Simulation summary

With HSE06-D3(BJ)//r2SCAN+rVV10, we obtain for the etch step *Hf + *OH + HF(g) + H2O(g) → *Hf-F + H2O(g) + H2O(g) (HF turning OH into H2O, with H2O as the proton's relay) on amorphous HfO2 surface with an OH density of 6.7 nm⁻² (1.19 nm² supercell) (remark: not checked against measurements; a better way to the gas may need less; one patch of a glass that a learned potential made) a total desorption energy of both gaseous products of 1.08 eV.
With ωB97M-V without VV10//ωB97X-D3(BJ), we obtain for gaseous Ir(C4H6) (name: (butadiene)iridium) (remark: not checked against measurements) an isotropic static electronic polarizability of 14.4 Å³.
Calculations on the aqueous cleavage of the Si-O bond of Si(OH)-O at a corner of the cage Si4O6, whose other corners bear H (a cluster model of SiO2) by acid hydrolysis with H3O⁺ (microsolvated by 3 extra waters, 1 mol/L etchant, associative route) with ωB97M-V/C-PCM//B3LYP-D4 (remark: this method missed its lab check; probably too high, as the hydronium must stay beside the bond) yield a ΔG of the reactant complex vs. separated reactants (25 °C) of 36.9 kJ mol⁻¹, a relative Gibbs energy of TS1 (Si-O formation, 25 °C, separated reactants taken as zero) of 74.6 kJ mol⁻¹, a Gibbs free energy of the intermediate (adduct) relative to the separated reactants at 25 °C of 71.9 kJ mol⁻¹, a free energy of the second transition state (Si–O bond breaking and 2 hydrogen transfers) with respect to the isolated reactants at 25 °C of 71.1 kJ mol⁻¹ and a free energy of the product complex with respect to the isolated reactants at 25 °C of -15.4 kJ mol⁻¹.
With optB88-vdW//rev-vdW-DF2, we obtain for CN on Al-terminated theta-CuAl2(001) (supercell area of 1.46 nm²) (remark: not checked against measurements) an integral formation energy per adsorbate at 0.7 nm⁻² coverage, vs. CH4(g), NH3(g) and H2(g) of 1.91 eV and an integral formation energy per adsorbate at 2.7 nm⁻² coverage, vs. CH4(g), NH3(g) and H2(g) of 2.01 eV.
Calculations on an O atom (of a hydroxyl; neighbours Ga at 1.83 Å (which has 4 O), Zn at 2.03 Å (4 O); H at 0.997 Å; 1.0 Å from the defect) at interstitial H (charge -1; as a hydroxyl; nearest metals Zn at 2.3 Å, Ga at 2.3 Å, Ga at 2.5 Å, Ga at 3.2 Å and Zn at 3.3 Å) in amorphous oxide of Ga and Zn in the atomic ratio 1:1 with r²SCAN (remark: not checked against measurements; a learned potential made the glass; it may ionize in a larger cell; metals trap two of the electrons, and in HSE06 such forms are almost never as stable as charge +1; includes a lasting rearrangement of the glass; without the cell's charged background, about 0.2 eV higher per unit of positive charge; with the core hole its sign may differ) yield a ΔE_B(O 1s, initial state) with respect to the pristine-film O average of -0.01 eV and an initial-state O 1s core-level binding energy shift relative to the same atom in the defect-free structure of 0.35 eV.
Calculations on the reaction O-H* + Ru(cymene)(chd) → O-Ru(chd)(cymene·H)* (Ru(cymene)(chd) = (1,3-cyclohexadiene)(p-cymene)ruthenium) on a-WO3 with 4.1 OH/nm² (W native oxide model) (surface cell area 1.46 nm²) with optB88-vdW//r2SCAN+rVV10 (remark: r2SCAN+rVV10 missed its lab check on barriers; a lower path may exist; one patch of a glass that a learned potential made) yield a transition-state level, with the zero of energy at the separated reactants of 0.40 eV.
Calculations on the reaction in which HO2⁻ in water oxidizes the silicon–silicon bond of the Si model cluster Si(SiH3)2(OH)-SiH3 (1 further explicit water, etchant at 1 mol/L, multistep oxidation) with r2SCAN-D4/SMD//B3LYP-D4 (remark: this method missed its lab check; with so few waters the separated reactants lie too high, so the etchant seems too reactive) yield a ΔG of the reactant complex vs. separated reactants (25 °C) of -22.0 kJ mol⁻¹, a relative Gibbs energy of TS1 (Si-O formation, 25 °C, separated reactants taken as zero) of 10.0 kJ mol⁻¹, a Gibbs free energy of the intermediate (adduct) relative to the separated reactants at 25 °C of -8.3 kJ mol⁻¹ and a free energy of the product complex with respect to the isolated reactants at 25 °C of -530.9 kJ mol⁻¹.
With r2SCAN+rVV10, we obtain for Br-adsorbed NiSi(010) (0.9 atoms/nm² on the bare surface, Pnma setting with b shortest) (1.13 nm² supercell) (remark: from a provisional projection; the starting surface has a lower form) an average ICOHP of intact back bonds to Ni and Si before modification, for surface Si that bonds to 1 added Br of -2.53 eV and a post-modification mean ICOHP of intact back-bonds to Ni and Si at surface Si sites with 1 added Br of -2.34 eV.